With PET-MAD (a learned potential, grain ang: 18, relaxed ang: 14), we obtain for the Mo Σ17(410) GB with a tight-site vacancy a mean segregation energy ΔE_seg per point defect of -2.58 eV, a GB energy of 1.86 J m⁻² and an excess volume per unit area of 0.175 Å. With PET-MAD (a learned potential), we obtain for a Σ = 11 (113) CSL boundary in copper with one C atom in each of voids 1 and 2 a mean segregation energy ΔE_seg per point defect of 0.321 eV, a GB energy of 1.32 J m⁻² and an excess volume per unit area of 1.19 Å. Calculations on a (10-13) grain boundary in Ru with C in hole 1 and S for its roomy atom, in a 2-fold cell with PET-MAD (a learned potential) yield a mean segregation energy ΔE_seg per point defect of -0.618 eV and an excess volume per unit area of 0.543 Å. With PET-MAD (a learned potential, grain ang: 16, relaxed ang: 12), we obtain for Cu Σ5(310) GB + S_i (site 1) + S_Cu (tight site) a mean segregation energy ΔE_seg per point defect of -0.876 eV and an excess volume per unit area of 1.87 Å. Calculations on a Σ7(123) W GB whose interstitial site 1 is occupied by C with PET-MAD (a learned potential) yield a mean segregation energy ΔE_seg per point defect of -2.14 eV and an excess volume per unit area of 0.446 Å. Calculations on a (10-11) grain boundary in ruthenium containing a monovacancy at its compressed site with r2SCAN yield a mean segregation energy ΔE_seg per point defect of -1.50 eV, a GB energy of 2.16 J m⁻², an excess volume per unit area of 0.411 Å and a specific resistance γ_R of 0.5855 fΩ m². With PET-MAD (a learned potential, grain ang: 16, relaxed ang: 12), we obtain for a Σ17(410) copper grain boundary with oxygen atoms occupying interstices 1 and 2 a mean segregation energy ΔE_seg per point defect of -1.15 eV, a GB energy of -0.442 J m⁻² and an excess volume per unit area of 0.783 Å. Calculations on the Co Σ5(310) GB with S and B interstitials at sites 1 and 3, respectively with r²SCAN yield a mean segregation energy ΔE_seg per point defect of -1.89 eV and a GB energy of -1.67 J m⁻². With PET-MAD (a learned potential), we obtain for the S-doped Ru (10-11) GB (substitutional, tight site, 2× cell) a mean segregation energy ΔE_seg per point defect of -0.556 eV and an excess volume per unit area of 0.490 Å. Calculations on a (20-21) GB in Ru with O and C interstitials at sites 1 and 3, respectively, and O substituting for Ru at the expanded site with r2SCAN yield a mean segregation energy ΔE_seg per point defect of -1.45 eV, an excess volume per unit area of 1.13 Å and a specific resistance γ_R of 1.141 fΩ m². Calculations on a Σ11(332) grain boundary in Cu with S in hole 1 and O in hole 2 and O for its tight atom with PET-MAD (a learned potential) yield a mean segregation energy ΔE_seg per point defect of -0.321 eV, a GB energy of 0.254 J m⁻² and an excess volume per unit area of 1.32 Å. With PET-MAD (a learned potential), we obtain for the Si-doped Cu Σ11(113) grain boundary (substitution at the loose site) a mean segregation energy ΔE_seg per point defect of 0.292 eV, a GB energy of 0.786 J m⁻² and an excess volume per unit area of 1.24 Å. With PET-MAD (a learned potential, grain ang: 16, relaxed ang: 12), we obtain for the Mo Σ7(123) GB with interstitials S (site 1) and C (site 3) plus S substituting for Mo at the compressed site a mean segregation energy ΔE_seg per point defect of -1.75 eV and an excess volume per unit area of 1.59 Å. With PET-MAD (a learned potential, grain ang: 16, relaxed ang: 12), we obtain for the Σ13(320) Mo GB with S_Mo at the tight site (2× cell) a mean segregation energy ΔE_seg per point defect of -1.55 eV and an excess volume per unit area of 0.282 Å. Calculations on a Σ9(221) grain boundary in Rh with substitutional Cl at both the loose and tight sites with r2SCAN yield a mean segregation energy ΔE_seg per point defect of -1.90 eV, a GB energy of -1.63 J m⁻², an excess volume per unit area of 1.71 Å and a specific resistance γ_R of 0.7512 fΩ m². Calculations on a Σ11(332) CSL boundary in W decorated with P in interstice 2 and O in interstice 3 with PET-MAD (a learned potential, grain ang: 16, relaxed ang: 12) yield a mean segregation energy ΔE_seg per point defect of -2.62 eV, a GB energy of -1.22 J m⁻² and an excess volume per unit area of 0.853 Å.